First-principles data

LAK gives Ruddlesden-Popper Sr2SnO4 (I4/mmm, No. 139) (at 3 GPa) a volume of 14.8 Å³ per atom.
DFT (r2SCAN) predicts that rhombohedral Al4 O12 Ti2 Zr1 (R-3, No. 148) has a mean electron mass of 2.75 electron masses.
DFT (r2SCAN) gives monoclinic Co1 Pd2 Sn4 (C2/m, No. 12) an energy of formation of -0.20 eV per atom.
DFT (r2SCAN) gives In3PAs2 (Pm) (Pm order with 44% unlike pairs) an energy of formation of -0.38 eV per atom.
hybrid DFT (HSE06) predicts that stannite Cu2HgSiTe4 (at 4 GPa) has a calculated smallest direct gap of 1.037 eV.
DFT (r2SCAN) gives triclinic Ag3 Cu1 S8 Si2 Zn2 (P1, No. 1) (+2% uniaxial strain along [010]) a volume of 20.1 Å³ per atom.
DFT (PBEsol) gives rhombohedral Cs1 F3 Ge1 (R3c, No. 161) a bulk modulus of 13 GPa.
SevenNet-0 (machine-learned potential) predicts that MnAu5 (Pmmn) (-1.2% biaxial strain in the (100) plane) has an energy relative to the unstrained cell of 0.747 meV/atom and a mean in-plane stress, positive in tension of -0.564 GPa.
MACE-MPA-0 (machine-learned potential) predicts that tetragonal Ge3 Hf1 La2 Rh4 (P-4m2, No. 115) (+1% biaxial strain in the (100) plane) has an energy relative to the unstrained cell of 1.824 meV/atom and a mean in-plane stress, positive in tension of 1.463 GPa.
DFT (LDA) predicts that triclinic C6H4ClNO2 (P-1, No. 2) (at 3 GPa) has a calculated band gap of 2.98 eV.
DFT (r2SCAN) predicts that CrB-type ZrSi (-3% uniaxial strain along [001], other dimensions held) has a mean distance to the nearest neighbour of 2.553 Å, a shortest distance from Si to its first shell of neighbours of 2.399 Å and a longest distance from Si to its first shell of neighbours of 2.921 Å.
MACE-MPA-0 (machine-learned potential) predicts that tetragonal Ag2 Ba1 Nb2 O7 (I4/mmm, No. 139) has a lowest optical phonon at the zone centre (negative if imaginary) of -180.2 cm⁻¹.
DFT (LDA) predicts that monoclinic Pb4 S3 Se3 Sn2 (Cm, No. 8) (remark: doubtful: it includes the strain energy of another functional's geometry) has an energy of formation of -0.55 eV per atom.
DFT (LDA) gives chalcopyrite AgGaS2 (I-42d) a mean electron mass of 0.12 electron masses.
r2SCAN+rVV10 predicts that monoclinic I6 Mn1 Ru1 (C2/m, No. 12) has an energy of formation of -0.59 eV per atom.
rVV10 gives orthorhombic Cl2 F2 Ru1 (Cmmm, No. 65) (on the lattice of RuF2Br2) a net moment of 0.40 μB per atom.
hybrid DFT (HSE06) predicts that triclinic Al1 As6 Be2 Ga1 Si2 (P1, No. 1) has a volume of 20.1 Å³ per atom.
hybrid DFT (HSE06) predicts that CrPSe4 (C2/m) has a largest spin moment on one atom of 2.996 μB.
LAK predicts that cubic Be4 Fe1 Sn1 (F-43m, No. 216) has an energy of formation of 0.24 eV per atom.
DFT (PBEsol) predicts that hexagonal Al3 Ga2 Mg3 Pd1 (P-62m, No. 189) has a bulk modulus of 72 GPa.
DFT (r2SCAN) predicts that tetragonal Co1 Ir1 Si2 V2 (P-4m2, No. 115) (+2% uniaxial strain along [110]) has an energy relative to the unstrained cell of 3.613 meV/atom and a uniaxial stress, positive in tension of 4.068 GPa.
DFT (PBEsol) predicts that orthorhombic Hf3 Pt5 (Pbam, No. 55) has a calculated band gap of 0.00 eV.
DFT (PBEsol) gives monoclinic Au4 V1 (C2/m, No. 12) (+3.6% shear strain between [010] and [100]) a net moment of 0.00 μB per atom. In experiments on unstrained Au4 V1 (phase not stated), the saturation moment per atom is 0.166 μB (4.2 K, at 44 kOe, ordered by annealing under compression).
hybrid DFT (HSE06) gives Be2SnPbAs4 (I-4) (at 1 GPa) a volume of 22.2 Å³ per atom.